{"formula": "Zn2Ni2TiSiO8", "sg": "Imm2", "xc": "CHGNet 0.3.0 (machine-learned potential)", "average volume per atom [Å³/atom]": 10.4}
{"formula": "Nb2MoReS8", "sg": "Pmm2", "xc": "LDA", "average volume per atom [Å³/atom]": 17.3}
{"formula": "CuScAsCl", "sg": "R3m", "xc": "optB88-vdW", "average volume per atom [Å³/atom]": 23.1}
{"formula": "Hf3CoPd2Ge3", "sg": "Amm2", "xc": "PBE", "average volume per atom [Å³/atom]": 16.5}